Pd<sub>3</sub>Co (space group P6<sub>3</sub>/mmc) | TASK | magnetic moment per atom 0.80 μB/atom [measured: Pd3Co (phase not stated): saturation moment per atom = 0.85 μB (extrapolated to 0 K and infinite field, magnetic induction)]
FePO<sub>4</sub> (space group C2) | DFT-PBEsol | magnetic moment per atom 0.00 μB/atom
CoYF<sub>6</sub> (space group R-3) | DFT (r2SCAN) | magnetic moment per atom 0.50 μB/atom
Ga<sub>6</sub>Co<sub>5</sub>V (space group Immm) | SOGGA | magnetic moment per atom 0.26 μB/atom
Ir<sub>3</sub>FeZr<sub>4</sub> (space group I4/mmm) | DFT (r2SCAN) | magnetic moment per atom 0.25 μB/atom
FeS (space group P-6m2) | DFT (LDA) (remark: not the ground state) | magnetic moment per atom 0.89 μB/atom
CuRhMnHf (space group P-42m) | DFT-PBEsol | magnetic moment per atom 0.88 μB/atom
VRbS<sub>2</sub> (space group R-3m) | TASK | magnetic moment per atom 0.50 μB/atom